{"formula": "reaction Ru(Me-amd)2(CO)2* → Ru(Me-amd)(CO)2* + Me-amd* on Al-terminated RuAl(100) precovered with 4.3 C2H5 per nm²", "case": "1.61 nm² cell, Me-amd: N,N'-dimethylacetamidinate", "xc": "RPBE//rev-vdW-DF2", "remark": "the barrier may be too high, as the path starts above the reactants' lowest state; only an estimate, as no saddle converged; it binds differently on the clean surface; the clean surface's value is doubtful", "ΔETS relative to the clean surface (gas-phase reference for both) [eV]": 3.59}